Within r2SCAN+rVV10, an Al2ZnTe4(101) slab (I-4, No. 82) (remark: may be polar) is found to have a surface energy of 0.5 J/m2.
a Pd6LaLiB(101) slab (P4/nmm, No. 129) was studied in DFT (r2SCAN), where its work function equals 4.0 eV.
HoNdB2N4 (R32, No. 155) was studied in DFT (r2SCAN) (remark: 4f levels left out), where its theoretical band gap equals 2.7 eV.
Within DFT (r2SCAN), Co2CaGe2 (I4/mmm, No. 139) is found to have a bulk modulus of 85 GPa.
B3S4Cl (Cmc21, No. 36) was studied in DFT (r2SCAN), where its volume equals 25 Å³/atom.
Within DFT (PBEsol), a Ta2Ti2NaN5(31-2) slab (C2/m, No. 12) is found to have a surface energy of 1.3 J/m2.
Within DFT (r2SCAN), the (001) surface of triclinic WO3 (P-1) is found to have a surface energy of 0.5 J/m2.
MoTbSi (Pmmn, No. 59) was studied in DFT (r2SCAN), where its bulk modulus equals 115 GPa.
Within r2SCAN+rVV10, Na4Mg2Sn6B9N9Se10S6 (P-6m2) is found to have a shear modulus of 27 GPa and a Young's modulus of 69 GPa.
Within the study of doping limits (r2SCAN, against HSE06's band edges), Dy2Ge2O7 (Fd-3m) is found to have a p-type doping limit above the valence-band top of 1.30 eV and a n-type doping limit below the conduction-band bottom of 0.76 eV.
Within hybrid DFT (HSE06), Cr2ZnO5 (Cmcm, No. 63) is found to have a theoretical band gap of 2.6 eV.
Hg2ZnBeTe4 (I-42m) was studied in r2SCAN+rVV10, where its energy of formation equals -0.3 eV/atom.
Sn6BeHg5Cu12Se18S6 (P1, No. 1) was studied in r2SCANh, where its theoretical band gap equals 0.5 eV.
Within DFT (r2SCAN), Se8S (P3121, No. 152) is found to have a volume of 29 Å³/atom.
SrPdO3 (Pnma) was studied in DFT (r2SCAN), where its density equals 6.50 g/cm³, its energy above competing phases equals 44 meV/atom and its cohesive energy equals 4.45 eV/atom.
Ti3CsO6 (C2/m, No. 12) was studied in DFT (r2SCAN), where its energy of formation equals -3.1 eV/atom.